DFT results

With r2SCAN+rVV10, we obtain for the antipolar Pbca phase of Hf₀.₅Zr₀.₅O₂ with 6.25% Te substitution on the cation sublattice (no applied stress, one SQS realization with cell contents Hf₁₅Zr₁₅Te₂O₆₄) (remark: not checked against measurements) an energy relative to the polar orthorhombic Pca2_1 phase of -4.8 meV per formula unit.
With r²SCAN, we obtain for the antipolar Pbca phase of ZrO₂ with 6.25% C substitution on the cation sublattice (no applied stress, one SQS realization with cell contents Zr₃₀C₂O₆₄) (remark: not checked against measurements) an energy relative to the polar orthorhombic Pca2_1 phase of -1.0 meV per formula unit.
With r²SCAN, we obtain for La/Ce co-doped Hf₀.₅Zr₀.₅O₂ (12.5/6.25 cat.%, antipolar o-phase, Pbca) with 3.12% of its O sites vacant for charge balance (no applied stress, one SQS realization with cell contents Hf₁₃Zr₁₃La₄Ce₂O₆₂) (remark: not checked against measurements; the polar phase is strongly distorted; the antipolar phase is strongly distorted) an energy relative to the polar orthorhombic Pca2_1 phase of 6.2 meV per formula unit.
Calculations on layer-doped antipolar Pbca HfO₂ (12.5% Ce on a cation basis, filling in turn neighboring cation planes whose normal is the polar phase's b axis) (relaxed lattice, Hf₂₈Ce₄O₆₄ simulation cell) with r²SCAN (remark: not checked against measurements) yield an energy relative to the polar orthorhombic Pca2_1 phase of -8.1 meV per formula unit.
Calculations on yttrium and niobium co-doped Hf₀.₅Zr₀.₅O₂, monoclinic P21/c polymorph, 12.5% and 12.5% of cation sites respectively (no applied stress, one SQS realization with cell contents Hf₁₂Zr₁₂Y₄Nb₄O₆₄) with PBEsol (remark: not checked against measurements) yield an energy relative to the polar orthorhombic Pca2_1 phase of -38.7 meV per formula unit.
Calculations on Sc/Ta co-doped tetragonal Hf₀.₅Zr₀.₅O₂ (P42/nmc) with 12.5% Sc and 12.5% Ta on the cation sites (no applied stress, one SQS realization with cell contents Hf₁₂Zr₁₂Sc₄Ta₄O₆₄) with HSE06 on r2SCAN+rVV10 geometries (remark: the same calculation in r2SCAN+rVV10 missed its lab check) yield an energy relative to the polar orthorhombic Pca2_1 phase of 48.1 meV per formula unit.
Calculations on tetragonal (P42/nmc) Hf0.5Zr0.5O2 with S on 3.12% of the anion sites (no applied stress, one SQS realization with cell contents Hf₁₆Zr₁₆O₆₂S₂) with r2SCAN+rVV10 (remark: this method missed its lab check; the tetragonal cell is distorted, and is tetragonal only on average) yield an energy relative to the polar orthorhombic Pca2_1 phase of 53.0 meV per formula unit.
Calculations on tetragonal P42/nmc HfO₂ with Co substituting 6.25% of the cation sites and charge-compensating vacancies on 3.12% of the O sites (no applied stress, one SQS realization with cell contents Hf₃₀Co₂O₆₂) with HSE06 on r2SCAN+rVV10 geometries (remark: the same calculation in r2SCAN+rVV10 missed its lab check; the tetragonal cell is distorted, and is tetragonal only on average) yield an energy relative to the polar orthorhombic Pca2_1 phase of 13.2 meV per formula unit.
With r2SCAN+rVV10, we obtain for vacancy-compensated Nd-doped ZrO₂ in the antipolar Pbca structure, 6.25% Nd on cation sites, 1.56% V_O on O sites (no applied stress, one SQS realization with cell contents Zr₃₀Nd₂O₆₃) (remark: not checked against measurements) an energy relative to the polar orthorhombic Pca2_1 phase of -7.3 meV per formula unit.
Calculations on lutetium and niobium co-doped HfO₂, monoclinic P21/c polymorph, 3.12% and 3.12% of cation sites respectively (no applied stress, one SQS realization with cell contents Hf₃₀LuNbO₆₄) with r2SCAN+rVV10 (remark: not checked against measurements) yield an energy relative to the polar orthorhombic Pca2_1 phase of -42.1 meV per formula unit.
Calculations on monoclinic (P21/c) Hf0.5Zr0.5O2 with V on 6.25% of the cation sites and N on 3.12% of the anion sites (stress-free, one quasi-random Hf15Zr15V2O62N2 cell) with r²SCAN (remark: not checked against measurements) yield an energy relative to the polar orthorhombic Pca2_1 phase of -56.7 meV per formula unit.
Calculations on the tetragonal polymorph of ZrO₂ (P42/nmc) with titanium replacing 6.25% of the host cations (no applied stress, one SQS realization with cell contents Zr₃₀Ti₂O₆₄) with r²SCAN (remark: the same calculation in r2SCAN+rVV10 missed its lab check) yield an energy relative to the polar orthorhombic Pca2_1 phase of 19.3 meV per formula unit.
With LDA, we obtain for tetragonal (P42/nmc) HfO2 with Y on 3.12% of the cation sites and Nb on 3.12% of the cation sites (stress-free, one quasi-random Hf30YNbO64 cell) (remark: the same calculation in r2SCAN+rVV10 missed its lab check) an energy relative to the polar orthorhombic Pca2_1 phase of 57.6 meV per formula unit.
With HSE06 on r2SCAN+rVV10 geometries, we obtain for tetragonal P42/nmc ZrO₂ with Mn substituting 9.38% of the cation sites and charge-compensating vacancies on 4.69% of the O sites (no applied stress, one SQS realization with cell contents Zr₂₉Mn₃O₆₁) (remark: the same calculation in r2SCAN+rVV10 missed its lab check; a more distorted form of the stress-free polar phase is lower; an electronic state is unsure) an energy relative to the polar orthorhombic Pca2_1 phase of -32.3 meV per formula unit.
Calculations on vacancy-compensated Ba-doped Hf₀.₅Zr₀.₅O₂ in the antipolar Pbca structure, 9.38% Ba on cation sites, 4.69% V_O on O sites (no applied stress, one SQS realization with cell contents Zr₁₅Hf₁₄Ba₃O₆₁) with PBEsol (remark: not checked against measurements; a more distorted form of the stress-free polar phase is lower) yield an energy relative to the polar orthorhombic Pca2_1 phase of -12.0 meV per formula unit.
With PBEsol, we obtain for monoclinic (P21/c) Hf0.5Zr0.5O2 with Y on 6.25% of the cation sites and Ta on 6.25% of the cation sites (stress-free, one quasi-random Hf14Zr14Y2Ta2O64 cell) (remark: not checked against measurements) an energy relative to the polar orthorhombic Pca2_1 phase of -50.2 meV per formula unit.